Computed values

Calculations on Hf(OEt)4 adsorbed on 4H-SiC(0001), with one OH on each top Si atom (coverage 0.56 per nm², reacted: HfC8H21O4 (with H from the surface, on O)) with RPBE-D3//r2SCAN+rVV10 (remark: not checked against measurements; an idealized termination; counts from the monomer, though the vapour can be largely dimers; other products may be lower) yield a reactive adsorption energy from the gas (negative if exothermic) of -1.41 eV.